Computed values

According to DFT (LDA), the (010) monoclinic Li2ScBiS4 surface [C2/m, No. 12] (9.4 Å film) has a calculated energy band gap of 1.11 eV.